We ran hybrid DFT (HSE06) on a Si atom (bonded to 3 Si at 2.32 to 2.36 Å and 1 Ge at 2.41 Å; 3.8 Å from the defect's centre; 7.7 Å into the Si0.75Ge0.25 from the interface) at a Ge vacancy (charge -2; 7.7 Å into the Si0.75Ge0.25 from the interface) in a stack of SiO2 on Si0.75Ge0.25(001) strained to Si (remark: one small model of the interface; the alloy is an ordered stand-in) and found that its intrinsic-atomic-orbital (IAO) charge of Si (ground state) is 0.00 e.

When a Si atom (bonded to 3 Si at 2.32 to 2.35 Å; 2.5 Å from the defect's centre; 3.5 Å into the Si from the interface) at a Si vacancy (charge -1; spin moment 1 μB; 2.1 Å into the Si from the interface) in a stack of SiO2-on-Si(001) system compressed by 1.5% along both in-plane axes is calculated with hybrid DFT (HSE06) (remark: one small model of the interface), the intrinsic-atomic-orbital (IAO) charge of Si (ground state) is -0.06 e.

When a Si atom (bonded to 4 N at 1.69 to 1.94 Å; 2.7 Å from the defect's centre; 6.4 Å into the amorphous Si3N4 from the other interface) at an N vacancy (charge +1; 6.2 Å into the amorphous Si3N4 from the interface) in a stack of SiO2-covered Si3N4 is calculated with hybrid DFT (HSE06) (remark: one small model of the interface), the intrinsic-atomic-orbital (IAO) charge of Si (ground state) is 1.44 e.